Calculated properties

Compound  Symmetry  Functional  Calculated widest band gap in the vicinity of the Fermi level [eV]  Calculated energy gap between occupied and unoccupied states [eV]
CCs  P31m, No. 157  HSE06  4.084  4.084